Calculated properties

A7 Sb(0001) surface, d_slab = 7.4 Å
functional: LDA (VWN)
remark: doubtful
D(E) averaged from about 0.2 eV below to about 0.2 eV above EF: 0.087 states/eV per atom

Hf3SSe5 [P3m1], neutral S-on-Se antisite (site 3 of 5), 36-atom cell, from the pure elements
functional: r²SCAN+D3(BJ)
formation energy: -0.50 eV

Mo2Re [Fmmm], (001) surface, 6.6 Å film
functional: PET-OMat-S (machine-learned potential)
surface formation energy: 2.87 J/m²

chalcopyrite CuInSe2 [I-42d], Pb substituting for Cu, 25% Pb
functional: GGA-PBEsol
calculated electronic gap between occupied and empty levels: 0.000 eV

CoNiSi2(001) surface [P21], d_slab = 8.8 Å
functional: GGA-PBEsol
D(E) averaged from about 0.2 eV below to about 0.2 eV above EF: 0.494 states/eV per atom

Li2Ag2Sn2SbAs3 [Fmm2]
functional: PET-OMat-S (machine-learned potential)
B0: 44 GPa

ordered Mg0.25Zn0.75O(010) surface [Amm2], d_slab = 7.9 Å
functional: GGA-PBE
ionization potential (IP): 5.87 eV

hexagonal WSi2(0001) surface [P6422], d_slab = 6.6 Å
functional: GGA-PBE
surface formation energy: 1.98 J/m²

ordered Al0.5Ga0.5As [P4/mmm]
functional: r2SCAN meta-GGA
remark: doubtful
enthalpy of mixing ΔH_mix from the Fm-3m end members AlAs and GaAs: 3.861 meV per atom

In2GaAl3P6 [Cm]
functional: PET-OMat-S (machine-learned potential)
B0: 72 GPa

BiSbSeTe2 [P2/m], 2D slab, 1L nanosheet
functional: PBE+D3
remark: doubtful: it includes the strain energy of another functional's geometry
E_f: -0.18 eV/atom

Ti5C2N3 [C2/m]
functional: GGA-PBEsol
D(E) averaged from about 0.2 eV below to about 0.2 eV above EF: 0.334 states/eV per atom

ordered Sn0.125Ge0.875 [Amm2]
functional: GFN1-xTB (tight binding)
D(E) averaged from about 0.4 eV below to about 0.4 eV above EF: 0.070 states/eV per atom

HgI2-type ZnCl2, 2D slab, 2L
functional: HSE06@PBE
E_vac − E_CBM: 3.24 eV

HfWO5 [Pm], neutral hydrogen interstitial, (001) biaxial strain ε = -1% (indexed on the ordered crystal's axes), 28 atoms per cell, elemental reference states
functional: PET-OMAD-S (machine-learned potential)
formation energy: -1.40 eV

ordered Sn0.5Ge0.5O2(100) surface [P-421m], d_slab = 6.9 Å
functional: optB88-vdW
ionization potential (IP): 8.19 eV

PtAsBr [P3m1], sheet, 4 layers
functional: GGA-PBE
remark: doubtful: the smearing may have much effect on the result
ionization potential (IP): 5.29 eV

9R-ZnS(11-20) surface, d_slab = 7.5 Å
functional: GGA-PBE
ionization potential (IP): 6.10 eV
experiment: ZnS (phase not stated): ionisation energy 7.5 eV (photothreshold)

ordered MnSb0.25As0.75 [P-6m2]
functional: r2SCAN meta-GGA
calculated energy gap: 0.00 eV

ordered Hf0.5Ti0.5Si(100) surface [Pmn21], d_slab = 5.5 Å
functional: GGA-PBEsol
D(E) averaged from about 0.2 eV below to about 0.2 eV above EF: 0.534 states/eV per atom

diamond (C), (110) facet, 6.3 Å thick hydrogen-passivated film
functional: GGA-PBEsol
ionization potential (IP): 3.30 eV

Zr3Ti2VC6 [C2/m]
functional: r2SCAN meta-GGA
calculated energy gap: 0.00 eV

NaHS [P21/m], (110) surface, 8.7 Å film
functional: GGA-PBEsol
ionization potential (IP): 4.96 eV

HfTi2GeO8 [Pmmm], neutral Ti vacancy (site 2 of 2), 36-atom cell, from the pure elements
functional: GGA-PBEsol
formation energy: 15.25 eV

BiSbTe3 [Cm], 2D slab, 2L
functional: PBEsol+D3
ionization potential (IP): 4.72 eV

BiSb3S3Te3, neutral vacant sulfur site (next to 1 Bi and 2 Sb) in a sheet, 20 atoms per supercell
functional: HSE06@PBE
remark: doubtful
E_vac − E_CBM: 3.93 eV

Al3BiO6 [R3]
functional: MACE-MPA-0 (machine-learned potential)
cell volume per atom: 10.3 Å³ per atom

CsRbSnF6 [P3m1], (11-20) surface, 12.4 Å film
functional: GGA-PBEsol
average nearest-neighbor distance: 2.182 Å
vertical distance between the film's topmost and bottommost nuclei: 11.83 Å
shortest interatomic contact: 1.951 Å

karrooite (MgTi2O5), (001) facet, d_slab = 15.2 Å
functional: rev-vdW-DF2
ionization potential (IP): 6.40 eV

MgCdS2 [R3m], (11-20) surface, 6.1 Å film
functional: r2SCAN meta-GGA
surface formation energy: 0.59 J/m²

ordered PtGe0.5Si0.5(010) surface [Pmc21], d_slab = 18.0 Å
functional: GGA-PBEsol
D(E) averaged from about 0.2 eV below to about 0.2 eV above EF: 0.371 states/eV per atom

B2NAs [P-4m2], neutral N vacancy, 32-atom cell, from the pure elements
functional: PET-OMat-S (machine-learned potential)
formation energy: 3.21 eV